SiO2(101) (α-cristobalite, 4.9 single silanols/nm²), band of the O-H stretch of OH bonded to Hf (the 2nd highest in wavenumber of 3 such; one mode per cell) at the reacting site before the step Hf-O-H* + SiH(NMe2)3 → Hf-O-SiH(NMe2)2* + HNMe2 (earlier: HfCl4 binds at O-H and loses Cl as HCl, then H2O replaces the grafted group's Cl with OH, releasing HCl (three times)), 1.6 nm² cell
functional: rev-vdW-DF2
mean length of the bonds involved in the stretch: 0.969 Å